{"formula": "N2H4* decomposition to 2 NH2* on the acetylacetonate-covered Ir(111) surface (3.1 ligands/nm²)", "case": "1.61 nm² cell, acac: acetylacetonate", "xc": "RPBE//rev-vdW-DF2", "remark": "not checked against measurements; the layer rearranges into a higher form than its reference, and a lower one may exist; the layer rearranges into a lower form than its reference; the layer has a lower arrangement that the search missed; the search may have missed a lower arrangement of the layer", "reaction energy (each species adsorbed separately) [eV]": -0.05}
{"formula": "the reaction RuF5* + Al* → RuF4* + AlF* on Al/Ru-terminated RuAl(110)", "xc": "optB88-vdW//rev-vdW-DF2", "remark": "this method puts whole depositions too far uphill", "reaction energy (each species adsorbed separately) [eV]": -2.10}
{"formula": "SiHI2* dissociation to SiHI* + I* on the Ti5Si3(0001) surface exposing both Si and Ti", "xc": "r2SCAN+rVV10//rev-vdW-DF2", "remark": "not checked against measurements; run without spin, with rev-vdW-DF2's change with spin added; the program warned about an electronic state", "reaction energy (each species adsorbed separately) [eV]": -1.35}
{"formula": "cyclo[C(C(CH)(CH3))CHCHC(CH3)(O)CHCH](ads) + O(ads) → cyclo[C(C(CH)(CH3))CCHC(CH3)(O)CHCH](ads) + OH(ads) on Ru(10-11)", "xc": "RPBE//rev-vdW-DF2", "remark": "not checked against measurements", "reaction energy (each species adsorbed separately) [eV]": 0.21}
{"formula": "the reaction CH2N* → HCN* + H* on Al-terminated NiAl(100)", "xc": "optB88-vdW//rev-vdW-DF2", "remark": "not checked against measurements", "reaction energy (each species adsorbed separately) [eV]": -0.27}
{"formula": "CHCCHCHO* dissociation to CHCCHCO* + H* at the (100) surface of rhodium", "xc": "rev-vdW-DF2", "remark": "not checked against measurements", "reaction energy (each species adsorbed separately) [eV]": 0.07}